## the reaction NH3* + Cl* → NH2* + HCl* on Si-terminated TaSi2(10-12)
RPBE//rev-vdW-DF2 results
remark: not checked against measurements
reaction energy (each species adsorbed separately): 0.63 eV

## gas-phase dissociative electron attachment e⁻ + GaCl3(OMe2) → GaCl2(OMe2) + Cl⁻
r²SCAN-D4//ωB97X-D3(BJ) results
remark: not checked against measurements
thermochemical threshold energy at 0 K: 0.79 eV

## gas-phase reaction Si(nPr)F3 → SiHF3 + propene
PBE0-D3(BJ) results
magnitude of the transition state's imaginary frequency: 547 cm-1
C-H distance in the transition state (breaking bond): 1.842 Å
Si-C distance in the transition state (breaking bond): 2.079 Å
Si-H distance in the transition state (forming bond): 1.565 Å

## MgO (space group Fm-3m), slip by 1/2[1-10] on (110), under 2% compressive biaxial strain in the plane
r2SCAN results
slip vector length: 2.913 Å

## amorphous mixed oxide of indium, gallium and zinc in the atomic proportions 2:2:1, O atom (bonded to 1 In and 2 Ga at 1.86 to 2.20 Å), defect-free, quenched sample 3
HSE06 on r²SCAN geometries results
remark: such values missed their lab check; a learned potential made the glass
quadrupole coupling C_Q of ¹⁷O: 6.00 MHz

## a-SiO2 slab with 4.1 surface OH per nm², tris(acetylacetonato)ruthenium adsorbed on a full inhibitor layer of (dimethylamino)trimethylsilane (bound by SiMe3(NMe2) + H* → SiC3H9* + C2H7N; 2.8 per nm²), 1.45 nm² cell, gas at 10 Pa
transition-state theory on optB88-vdW//r²SCAN+rVV10 results
remark: not checked against measurements; crowded by its periodic images; one patch of a glass that a learned potential made; the slab has a lower form; with estimated vibrations
log10 of the equilibrium fractional coverage by the intact molecule, ignoring reactions (250 °C): -4.4

## dimerized Si(100) (2×1) with a monolayer of Cl, one on each dimer atom, surface Cl atom (bonded to Sn of the adsorbate; 0.3 Å below the adsorbate-free surface's top heavy atom) beside reacted Sn(NMe2)4 (split into C4H12Cl2N2Sn (with Cl2 from the slab, with no bond to the surface) and 2 × C2H6N (on Si)), coverage 0.85 per nm²
PBEsol ΔSCF on r²SCAN+rVV10 geometries results
remark: its lab check passed, but had no case like this; other products may be lower
core-level Cl 2p3/2 binding energy (from the vacuum level of the adsorbate-free surface, calibrated to one measured line): 203.92 eV

## Zr segregant at the Σ3 (111)[1-10] STGB in bcc Mo, one solute atom per 0.69 nm²
RPBE results
remark: the same calculation in r2SCAN missed its lab check
segregation energy from a substitutional site in bulk Mo (negative if bound) (most stable site): -0.49 eV